Calculated properties

Compound	Case	Method	Remark	Result
gaseous tetramethoxysilane (Si(OMe)4)	C atom (bonded to 3 H and O; one of 4 alike), isolated molecule	PBEsol ΔSCF on r²SCAN+rVV10 geometries	-	C 1s binding energy (referenced to the vacuum level, calibrated to one measured line) 292.19 eV; C 1s binding energy shift relative to C bonded to 4 H in gas-phase CH4 1.35 eV
clean Si(100)-p(2×2) with buckled dimers	C atom (bonded to 3 H and C; C-C 1.51 Å) of intact adsorbed GaEt3, coverage 0.85 per nm²	r²SCAN ΔSCF on r²SCAN+rVV10 geometries	its lab check passed, but had no case like this; at best metastable, as a reacted form is lower	C 1s XPS peak position on a binding-energy scale zeroed at the adsorbate-free surface's vacuum level and calibrated with one measured line 289.28 eV
clean (100) surface of TiN	C atom (bonded to 3 H and C) of intact adsorbed butanal, coverage 0.86 per nm²	PBEsol ΔSCF on r²SCAN+rVV10 geometries	its lab check passed, but had no case like this; the hole is probably overscreened in this small cell; a charge-transfer final state, so the main line may lie higher	C 1s core-level binding energy relative to EF (calibrated against one experimental peak) 285.91 eV
monoclinic HfO2(-111) hydroxylated to 2.3 bridged and 2.3 terminal OH groups/nm²	C atom (bonded to 3 H and S) of intact adsorbed MeSH, coverage 0.76 per nm²	PBEsol ΔSCF on r²SCAN+rVV10 geometries	its lab check passed, but had no case like this	C 1s XPS peak position on a binding-energy scale zeroed at the adsorbate-free surface's vacuum level and calibrated with one measured line 290.39 eV
dried amorphous SiO2, with strained, exposed Si and 1.4 free OH per nm²	C atom (bonded to 2 H, O and C) of intact adsorbed EtOH, coverage 0.69 per nm²	PBEsol ΔSCF on r²SCAN+rVV10 geometries	its lab check passed, but had no case like this; one small patch, and a learned potential made the glass; the surface is metastable, as it has a lower form	C 1s XPS peak position on a binding-energy scale zeroed at the adsorbate-free surface's vacuum level and calibrated with one measured line 293.50 eV
bare MgO(100)	C atom (bonded to 3 H and Ga; one of 3 alike) of intact adsorbed GaMe3, coverage 0.71 per nm²	PBEsol ΔSCF on r²SCAN+rVV10 geometries	its lab check passed, but had no case like this	C 1s XPS peak position on a binding-energy scale zeroed at the adsorbate-free surface's vacuum level and calibrated with one measured line 288.16 eV
clean (110) surface of RuAl	C atom (bonded to 3 H and Zn; one of 2 alike) of intact adsorbed ZnMe2, coverage 1.00 per nm²	RPBE ΔSCF on r²SCAN+rVV10 geometries	its lab check passed, but had no case like this; at best metastable, as a reacted form is lower	C 1s core-level binding energy relative to EF (calibrated against one experimental peak) 283.32 eV
hydroxylated α-Al2O3(0001) surface with 15.3 bridging OH groups per nm²	C atom (in C3H7Cl2Si; bonded to 2 H, C and Si) of the adsorbed product of the step O-H* + Si(nPr)Cl3 → O-Si(nPr)Cl2* + HCl, coverage 0.73 per nm²	HSE06 ΔSCF on r²SCAN+rVV10 geometries	its lab check passed, but had no case like this; the product may have lower forms	C 1s XPS peak position on a binding-energy scale zeroed at the adsorbate-free surface's vacuum level and calibrated with one measured line 288.43 eV
clean Ru(0001)	C atom (bonded to 3 H and N; one of 8 alike) of intact adsorbed Zr(NMe2)4, coverage 0.99 per nm²	RPBE ΔSCF on r²SCAN+rVV10 geometries	its lab check passed, but had no case like this	C 1s core-level binding energy relative to EF (calibrated against one experimental peak) 285.41 eV
clean Mo(110)	C atom (bonded to H, N and C) of intact adsorbed pyridine, coverage 0.89 per nm²	r²SCAN ΔSCF on r²SCAN+rVV10 geometries	its lab check passed, but had no case like this	C 1s core-level binding energy relative to EF (calibrated against one experimental peak) 285.14 eV
amorphous Si3N4 slab terminated by NH2 (4.3 nm⁻²) and NH (4.3 nm⁻²)	C atom (in C4F5; bonded to F and C, and to N of the surface) of reacted hexafluorobutadiene (split into C4F5 (on N) and F (on Si)), coverage 0.86 per nm²	r²SCAN ΔSCF on r²SCAN+rVV10 geometries	its lab check passed, but had no case like this; one small patch, and a learned potential made the glass; the surface is metastable, as it has a lower form; other products may be lower	C 1s XPS peak position on a binding-energy scale zeroed at the adsorbate-free surface's vacuum level and calibrated with one measured line 292.10 eV
orthorhombic Hf0.5Zr0.5O2 sandwiched between two TiN(111) electrodes with 5.6 extra O/nm²	added C atom (bonded to 3 Ti at 2.08 to 2.21 Å and 2 Hf at 2.12 to 2.24 Å; 1.4 Å outside the electrode's outer plane that the polarization points towards) at interstitial C (1.4 Å outside the electrode's outer plane that the polarization points towards) in a stack	LAK ΔSCF on r²SCAN geometries	atoms' shifts narrowly missed their lab check; one small model of the interface; the oxide has a head-to-head domain wall; includes a wider rearrangement of the stack; the oxide's binding energies are probably too high	C 1s core-level binding energy referenced to EF and calibrated against one experimental peak 282.09 eV